RaIn$_{2}$Ga$_{2}$ (I4/mmm) by r2SCAN => volume 27 Å³/atom
TlVOF$_{4}$ (P2$_{1}$/c) by HSE06 => theoretical least direct gap 3.46 eV, theoretical band gap with spin-orbit coupling 3.42 eV
Hf3IrAu2Al3 (P-6) by r2SCAN => volume 18 Å³/atom
RhSbTe (P2$_{1}$3) by r²SCAN, averaged at 300 K => mean hole mass 0.30 mₑ
Ba$_{2}$ThS$_{3}$ (P$\bar{3}$m1), wavelength: 633, thickness: 200 by PBEsol => contrast of the reflectance between polarisations at 633 nm 1 points
Li$_{2}$TbO$_{2}$ (I4/mmm) by r2SCAN (remark: 4f levels left out) => theoretical band gap 0.0 eV
NaCaIBr$_{2}$ (P$\bar{1}$) by r²SCAN+rVV10 => mean electron mass 0.38 m_e
Cs$_{2}$Na$_{3}$(CN$_{2}$)$_{2}$(N$_{3}$) (Fmmm) by r2SCAN => volume 16 Å³/atom